Computed values

[DFT-HSE06] TlAcS2 (P4/mmm): calculated energy gap = 0.50 eV
[DFT-r2SCAN] Au2Ta (No. 139): B0 = 175 GPa
[r2SCAN+rVV10] Cr2RuS5 (No. 14): cell volume per atom = 16.1 Å³ per atom
[r2SCAN+rVV10] BiO6RhRu (No. 7) (remark: the magnetic order is undecided): site magnetic moment (max.) = 1.29 μB, μ_0M_s = 0.08 T, magnitude of the spin polarization at the Fermi level = 8 %, energy of the lowest non-ferromagnetic order relative to the ferromagnetic state = -135 meV per magnetic atom
[AFQMC on cohesion (with the RPA's size correction)] AsBaFMg (No. 129): cohesive energy from auxiliary-field quantum Monte Carlo = 4.08 eV per atom, fraction of the cohesive energy due to electron correlation = 32 %
[DFT-r2SCAN] zavaritskite (BiFO) (No. 129): formation energy per atom = -1.94 eV per atom
[DFT-r2SCAN] InMo3N5 (No. 38): cell volume per atom = 12.1 Å³ per atom
[DFT-r2SCAN] SrSi2B2O8 (Pnma): formation energy per atom = -2.99 eV per atom
[DFT-r2SCAN] Al3CuO5 (No. 12): formation energy per atom = -2.78 eV per atom
[r2SCAN+rVV10] MgMnCo3Ge (P63mc), (10-10) surface: workfunction = 4.47 eV
[DFT-r2SCAN] Ag2AlInO4 (No. 143): formation energy per atom = -1.67 eV per atom
[DFT-r2SCAN] AgInS2 (Fd-3m), (311) surface (remark: perhaps lowered by a distortion): specific surface energy = 0.43 J/m2